ZrTi5O3 (space group P31m); AM05; V/N: 12.7 Å³ per atom
Mg2AuCu3 (space group R-3m); r2SCAN; ρ0 × λ (∥ c): 9.332 10⁻¹⁶ Ω m²
SrHg2O3 (space group Immm); PBEsol; V/N: 15.6 Å³ per atom
TiTeH2 (space group Cm); MS-PBEl; density of electronic states g(E) within roughly 0.4 eV on either side of the Fermi level: 0.266 states/eV per atom